First-principles data

amorphous SiO₂ slab with 4.1 Si-bound CH₃ groups per nm² of surface, etch step (*O)2Si(CH3)2 + HF(g) + NH3(g) → (*O)2SiF(CH3) + CH4(g) + NH3(g) (HF replacing CH3, with NH3 as the proton's relay), attack on the 1.84 Å bond of the Si with pre-reaction bonds to O (1.64, 1.65 Å) and C (1.84, 1.85 Å), in a cell of 1.45 nm² by HSE06-D3(BJ)//r2SCAN+rVV10 with a CCSD(T) cluster correction (remark: not checked against measurements; one patch of a glass that a learned potential made; one site of one small amorphous model) => E_coads (both molecules before reaction, negative when bound) -1.09 eV
bare Ru(0001), band of the bend of SiH bonded to three Ru (the higher in wavenumber of 2 such; one mode per cell) at the reacting site after the step SiH3(NiPr2) → SiH3* + NiPr2*, 1.0 nm² cell by rev-vdW-DF2 (remark: such values missed their lab check in r2SCAN+rVV10; the product may have lower forms) => ω_harm 579 cm-1
reaction Co(Me-amd)2(g) + 2/3 Si3H8(g) → CoSi2(s) + 2 CH3CHNCH3(g) + 2 HCN(g) + 11/3 H2(g), Me-amd: N,N'-dimethylacetamidinate by RPBE//rev-vdW-DF2 (remark: this method missed its lab check, putting depositions too far uphill) => electronic energy of reaction 0.38 eV, reaction free energy at 200 °C with each gas at 1 bar -3.77 eV, reaction free energy at 300 °C with each gas at 1 bar -4.51 eV, reaction free energy at 400 °C with each gas at 1 bar -5.25 eV
added sulfur atom in amorphous Ta₄N₅, in one cell, at the most stable site, with nearby atoms Ta 2.44, Ta 2.51, Ta 2.59, Ta 2.69, N 2.78, Ta 3.07 Å away, without zero-point energy by r2SCAN (remark: not checked against measurements; a site's energy may be too low, if the glass itself settled; a most stable site has a host atom moved to another place, and a lower one may have been missed; a learned potential made the glass) => dissolution energy per atom from gaseous triplet S₂ at the most stable site -2.09 eV